Computed values

TaCo₃ in R3̄m, No. 166; r²SCAN; ΔH_f: -0.07 eV per atom
MnFe8Ni3 in Pmmm, at 5 GPa; HSE03; atomic volume: 11.9 A^3/atom
Al₆N₂P₃As in P3m1, No. 156, external pressure of 8 GPa; r²SCAN; atomic volume: 16.0 A^3/atom
Pd₂TeSeO₆ in Cm, No. 8; GW (G0W0@HSE06); theoretical energy band gap: 3.04 eV
Ti₂GaN in P6₃/mmc, No. 194, +1.6% [11̄00] uniaxial strain, lateral dimensions fixed; HISS+SOC; electronic density of states near the Fermi level (within about 0.2 eV): 0.328 states/eV per atom
InGaAl₄As₄P₂ in Cm, No. 8, keeping the InGaAl₄Sb₄P₂ lattice; GGA-PBEsol; threshold energy for strong absorption (10 per micrometer): 1.812 eV; reflectivity R(λ = 589 nm): 41.93 %; optical constant n at 589 nm: 4.297; Im(ñ) at 589 nm: 1.241; optical constant n at 193 nm: 0.934; Im(ñ) at 193 nm: 2.229
CrGaB₂O₆ in R3̄, No. 148; GGA-PBEsol; net spin moment: 0.30 μ_B/atom
SnSSe in Pbcm, No. 57; PBEsol+D3(BJ); energy relative to the Ima2 ordering with 71% unlike pairs: -4.637 meV per atom
TiCo₇ in P6̄m2, No. 187, +1.5% (0001) biaxial strain; SevenNet-0 (machine-learned potential); energy relative to the unstrained structure: 5.092 meV per atom; mean in-plane normal stress in the tension-positive convention: 4.685 GPa
NdRu₂AsP in I4mm, No. 107; GGA-PBEsol; net spin moment: 0.69 μ_B/atom
Mo5Co3Ni2 in Cm, at 10 GPa; HSE; electronic density of states near the Fermi level (within about 0.2 eV): 0.647 states/eV per atom
InGa₃PAs₃ in Pmm2, No. 25; vdW-DF-C09; atomic volume: 23.8 A^3/atom